With r2SCAN+rVV10, we obtain for the band of the symmetric Si-H stretch of SiH2 bonded to C and Ge (one mode per cell) at the reacting site after the step SiH3CH3(g) → SiH2CH3* + H* (at neighbouring atoms of two dimers in one row (bare Si and bare Ge)) on (2×1) reconstruction of clean Si(001) (cell area 2.4 nm²) (remark: the product may have lower forms) a harm. freq. of 2201 1/cm, an anharmonic wavenumber estimated from a Morse potential of 2124 1/cm and an ω_harm (D in place of H) of 1575 1/cm.
Calculations on the band of the umbrella of GeH3 bonded to Ge (one mode per cell) at the reacting site after the step GeH4(g) → GeH3* + H* (at two bonded surface atoms (bare Ge and bare Ge)) on otherwise hydrogen-terminated Ge(110) surface (cell area 1.4 nm²) with r2SCAN+rVV10 (remark: the product may have lower forms) yield a harm. freq. of 768 1/cm and an ω_harm (D in place of H) of 551 1/cm.
With r2SCAN+rVV10, we obtain for a gain peak (mostly the C-C stretch of CH bonded to two C) in the infrared difference spectrum (after less before, reacting groups only, field normal to the surface, 20 cm-1 line width) of the step O-H* + SiPh(OMe)3 → O-SiPh(OMe)2* + MeOH on hydroxylated (101) face of α-cristobalite SiO2 with 4.9 OH nm⁻² present as single silanols (cell area 1.6 nm²) (remark: such values missed their lab check in r2SCAN+rVV10; the product may have lower forms) a harm. freq. of 1629 1/cm.
Calculations on a C self-interstitial paired with a Si-on-C antisite in 4H-CSi (4H polytype, charge 0, C1 symmetry, local vibrational mode: the 3rd highest of 3, mostly of atoms other than the defect's C, in a phonon gap) with HSE06 at r2SCAN's lattice (remark: its lab check passed, but had no case like this) yield a harm. freq. of 671 1/cm.
With r2SCAN+rVV10, we obtain for the band of the symmetric Si-C stretch of CH3 bonded to Si (mixed with the skeletal bend at Si bonded to two C, N and O; one mode per cell) at the reacting site after the step O-H* + SiMe2(NMe2)2 → O-SiMe2(NMe2)* + HNMe2 on (0001)-oriented α-Al2O3 with a hydroxylated surface (15.3 bridging OH sites/nm²) (cell area 1.4 nm²) (remark: such values missed their lab check in r2SCAN+rVV10; the product may have lower forms) a harm. freq. of 682 1/cm and an ω_harm (D in place of H) of 603 1/cm.
With rev-vdW-DF2, we obtain for the band of the bend of CH bonded to two C and Ru (mixed with the C-C stretch of CH bonded to two C and Ru; the highest in wavenumber of 7 such; one mode per cell) at the reacting site after the step aniline → NHPh* + H* (aniline dissociates at a bond to H) on bare Ru(0001) (1.0 nm² cell) (remark: such values missed their lab check in r2SCAN+rVV10; the product may have lower forms) a harm. freq. of 1378 1/cm.
Calculations on C on O's site next to Sr on Hf's site in monoclinic HfO2 (P21/c) (charge -2, at a 3-fold site of O, C1 symmetry, local vibrational mode: the only one, an asymmetric Hf-C-Hf stretch) with RPBE at r2SCAN's lattice (remark: its lab check passed, but had no case like this) yield a harm. freq. of 867 1/cm.
With HSE06 at r2SCAN's lattice, we obtain for a vacancy of Ga next to interstitial H in beta-Ga2O3 (C2/m) (charge -2, at a 4-fold site of Ga, 4-fold site of Ga and a 4-fold site of Ga, C1 symmetry, local vibrational mode: the highest of 2, mainly a stretch of O-H) a harm. freq. of 3692 1/cm.
Calculations on N on Si's site in beta-Si3N4 (P63/m) (charge +2, Cs symmetry, local vibrational mode: the highest of 4) with RPBE at r2SCAN's lattice yield a harm. freq. of 1184 1/cm.
With r2SCAN+rVV10, we obtain for the band of the bend of OH bonded to Ta (mixed with the Ta-O stretch of OH bonded to Ta; the 3rd highest in wavenumber of 3 such; one mode per cell) on amorphous Ta2O5 with 4.7 OH per nm² (1.3 nm² cell) (remark: such values missed their lab check in r2SCAN+rVV10; one small patch, and a learned potential made the glass; less sure, as it couples to atoms that were held) a harm. freq. of 539 1/cm and an ω_harm (D in place of H) of 415 1/cm.
Calculations on gaseous W(OH)⁺ (quintet, cation of: hydroxotungsten) with ωB97X-D3(BJ) yield a harmonic wavenumber of normal mode 1 of 3 in order of increasing frequency of 677 1/cm, a harmonic wavenumber of normal mode 2 of 3 in order of increasing frequency of 831 1/cm and a harmonic wavenumber of normal mode 3 of 3 in order of increasing frequency of 3737 1/cm.